First-principles data

Ga₃AlPBi₃ (space group Pmm2) | TASK | D(E) averaged from about 0.2 eV below to about 0.2 eV above EF 0.014 states/eV per atom
La₂Pd₄Al₃Si (space group P4̄m2) | DFT (r2SCAN) | formation energy from the elements -0.90 eV/atom
MnFe₃PtNi (space group Pmm2), at 5 GPa | hybrid DFT (HSE06) | calculated electronic band gap 0.00 eV
Ta7Ni6 (space group R-3m) | HSE12s | V/N 14.2 Å³/atom